Crystal	Space group	Case	Theory	Remark	Result
β-Si3N4(0001) with 6.0 NH2/nm² and 6.0 NH/nm²	-	band of the antisymmetric Si-N stretch of N bonded to Hf and two Si (one mode per cell) at the reacting site after the step N-HfCl3* + NH3 → N-HfCl2(NH2)* + HCl (earlier: HfCl4 binds at N-H and loses Cl as HCl), 1.5 nm² cell	rev-vdW-DF2	such values missed their lab check in r2SCAN+rVV10; the product may have lower forms	harmonic normal-mode frequency 1034 cm-1
α-cristobalite SiO2(101) surface with 4.9 single silanol groups per nm²	-	band of the bend of OH bonded to Si (mixed with the Si-O stretch of OH bonded to Si; motion of the slab's own bonds; the higher in wavenumber of 2 such; one mode per cell) at the reacting site after the step O-HfCl3* + H2O → O-HfCl2(OH)* + HCl (earlier: HfCl4 binds at O-H and loses Cl as HCl), 1.6 nm² cell	r²SCAN+rVV10	such values missed their lab check in r2SCAN+rVV10; the product may have lower forms	harmonic normal-mode frequency 999 cm-1
(2×1)-reconstructed Si(100) surface with each dimer atom capped by a single H	-	band of the wag of CH2 bonded to C and Si (mixed with the rock of CH3 bonded to C; one mode per cell) at the reacting site after the step Si-H* + Si(nPr)(OMe)3 → Si-Si(nPr)(OMe)2* + MeOH, 1.2 nm² cell	GGA-PBEsol	the product may have lower forms	harmonic normal-mode frequency 1158 cm-1
monoclinic hafnium oxide	No. 14	N–Y complex (N_O–Y_Hf), charge +4, at a 3-fold site of O, C1 symmetry, local vibrational mode: the 3rd highest of 3	PBEsol at r²SCAN's lattice	its lab check passed, but had no case like this	mode frequency (harmonic) 877 cm-1
pristine Ru(0001) slab	-	band of the antisymmetric C-H stretch of CH3 bonded to C (2 modes per cell) at the reacting site before the step Et* + H* → C2H6 (earlier: C2H6 dissociates at a bond to H), 1.0 nm² cell	rev-vdW-DF2	such values missed their lab check in r2SCAN+rVV10	intensity-weighted harmonic frequency ΣI_iω_i/ΣI_i 2990 cm-1
GaN(0001) with 0.75 ML NH2 and 0.25 ML NH3 on the top-layer Ga atoms	-	band of the rock of NH3 bonded to Ga (mixed with the wag of NH2 bonded to Ga; the higher in wavenumber of 2 such; 3 modes per cell), 1.0 nm² cell	rev-vdW-DF2	the slab has an unscreened polarization field	intensity-weighted harmonic frequency ΣI_iω_i/ΣI_i 929 cm-1
cubic diamond (carbon)	-	Si–C complex (Si_C–C_i), charge -2, Cs symmetry, local vibrational mode: the 2nd highest of 2	RPBE at r²SCAN's lattice	-	mode frequency (harmonic) 1633 cm-1
HZO	No. 7	Sc–H complex (Sc_Hf–H_i), polar orthorhombic phase, Hf and Zr in alternate (001) planes, charge 0, C1 symmetry, local vibrational mode: the 2nd highest of 3, a bend or wag of H across its bond to O	RPBE at r²SCAN's lattice	-	mode frequency (harmonic) 863 cm-1
clean Si0.5Ge0.5(001)-2×1	-	band of the Si-H stretch of SiH bonded to two Cl and Si (one mode per cell) at the reacting site after the step SiH2Cl2(g) → SiHCl2* + H* (at the two atoms of one dimer (bare Si and bare Si)), 2.5 nm² cell	GGA-PBEsol	the product may have lower forms	harmonic normal-mode frequency 2145 cm-1
Ge(110) covered with hydrogen except at the reacting site	-	loss peak (mostly the Ge-H stretch of GeH bonded to three Ge) in the infrared difference spectrum (after less before, reacting groups only, field normal to the surface, 20 cm-1 line width) of the step GeH3* → GeH* + H2(g) (at two bonded surface atoms (Ge-GeH3 and Ge-H)), 1.4 nm² cell	r²SCAN+rVV10	the product may have lower forms	harmonic normal-mode frequency 2044 cm-1
4H-silicon carbide	-	P–H complex (P_Si–H_i), 4H polytype, charge 0, Cs symmetry, local vibrational mode: the 3rd highest of 5	r²SCAN	-	mode frequency (harmonic) 1385 cm-1; harmonic LVM frequency ω after D-for-H substitution at the defect 1021 cm-1
hydroxylated α-Al2O3(0001), with 15.3 bridging OH per nm²	-	band of the O-H stretch of OH bonded to two Al (one mode per cell) at the reacting site after the step O-H* + SiH3(NSi2H6) → O-SiH3* + disilazane, 1.4 nm² cell	rev-vdW-DF2	such values missed their lab check in r2SCAN+rVV10; the product may have lower forms	harmonic normal-mode frequency 3642 cm-1